Q: What does DFT-r2SCAN give for ordered Fe₃Sn₀.₅Ge₀.₅ [P4/mmm, #123]?
A: The net moment is 1.95 μB/atom.

Task: estimate the r2SCAN+rVV10 result for ordered ThTe₀.₅S₀.₅ [P6₃/mmc, #194].
Answer: energy of formation -1.64 eV/atom

Q: What does DFT-r2SCAN give for B2 AlCo [Pm3̄m, #221]?
A: The bulk modulus is 177 GPa.
Measurements on it find a bulk modulus of 162 GPa (CsCl type).

Task: estimate the DFT-r2SCAN result for Ga₆Mn₂P [Pmm2, #25].
Answer: density 6.11 g/cm³, energy above competing phases 100 meV/atom, cohesive energy 3.13 eV/atom and states at Fermi level 0.29 per eV per atom

Q: What does DFT-r2SCAN give for Au₅BO₄ [C2, #5]?
A: The density is 12.13 g/cm³, the energy above competing phases is 75 meV/atom, the cohesive energy is 4.09 eV/atom and the states at Fermi level is 0.15 per eV per atom.

Q: What does DFT-r2SCAN give for Ga7Al4As11 [R3m]?
A: The bulk modulus is 74 GPa.

Q: What does r2SCAN+rVV10 give for K3Ag3P2 [R-3m]?
A: The shear modulus is 14 GPa and the Young's modulus is 36 GPa.

Task: estimate the DFT-r2SCAN result for Ca₂N₄TiV [R3̄m, #166].
Answer: energy of formation -1.40 eV/atom